{"formula": "NaPbF₃", "sg": "R3c", "xc": "r2SCAN meta-GGA", "formation enthalpy [eV per atom]": -2.7}